First-principles data

Task: estimate the DD-r²SCAN result for P on Al's site in wurtzite AlN (P63mc) (net spin 1 μB at charge +1 and 0 μB at charge 0, in a metastable form at charge +1) (remark: one charge is never the lowest (negative U); such values missed their lab check).
Answer: luminescence band width at 0 K for capture of an electron by the defect with charge +1 0.68 eV and emission FWHM at 0 K for hole capture in charge state 0 0.59 eV

Task: estimate the DD-r²SCAN result for a vacancy of O next to a vacancy of O in monoclinic HfO2 (P21/c) (on the O site with 3 Hf neighbours at a mean 2.08 Å and the O site with 3 Hf neighbours at a mean 2.08 Å, net spin 1 μB at charge +3 and 0 μB at charge +2) (remark: the pair isn't bound at some charges; such values missed their lab check).
Answer: luminescence band width at 0 K for capture of an electron by the defect with charge +3 0.47 eV

Task: estimate the HSE06 result for Ag on the Si site (Ag_Si) in 3C-SiC (F-43m, cubic) (total magnetization (μB): 3 for q = 0, 2 for q = -1) (remark: the spin is unsure; such values missed their lab check).
Answer: emission FWHM at 0 K for hole capture in charge state -1 0.32 eV

Task: estimate the r²SCAN result for Si on the Al site (Si_Al) in α-Al₂O₃ (R-3c, rhombohedral) (spin magnetic moments of 1 and 0 μB in charge states 0 and -1, respectively, metastable in charge state 0) (remark: it has rearranged away from the named sites; one charge is never the lowest (negative U); such values missed their lab check).
Answer: emission FWHM at 0 K for hole capture in charge state -1 0.86 eV

Task: estimate the HISS result for the H-O pair (Hᵢ–O_N) in beta-Si₃N₄ (N site with 3 Si ligands, mean bond length 1.74 Å, net spin moment 0 μB when the charge is -2 and 1 μB when it is -3, metastable geometry at charge -2) (remark: it has rearranged away from the named sites; one charge is never the lowest (negative U); the pair isn't bound at some charges; such values missed their lab check).
Answer: emission FWHM at 0 K for hole capture in charge state -3 0.60 eV

Task: estimate the HSE06 result for the Mg–vacancy pair (v_C–Mg_C) in diamond (C) (total magnetization (μB): 1 for q = +1, 0 for q = 0) (remark: the spin is unsure; may be a broken-symmetry spin state; such values missed their lab check).
Answer: luminescence band width at 0 K for capture of an electron by the defect with charge +1 0.26 eV

Task: estimate the HSE06 result for the Se-Ge pair (Se_Si–Ge_Si) in Si (total magnetization (μB): 0 for q = +2, 1 for q = +1) (remark: such values missed their lab check).
Answer: luminescence band width at 0 K for capture of an electron by the defect with charge +2 0.07 eV and emission FWHM at 0 K for hole capture in charge state +1 0.07 eV

Q: What does HSE06 give for Sb on Y's site in cubic Y2O3 (Ia-3) (on the Y site with 6 O neighbours at a mean 2.28 Å, net spin 0 μB at charge 0 and 1 μB at charge -1, in a metastable form at charge 0) (remark: one charge is never the lowest (negative U); one vibration describes it poorly; the host also self-traps holes; such values missed their lab check)?
A: The emission FWHM at 0 K for hole capture in charge state -1 is 0.47 eV.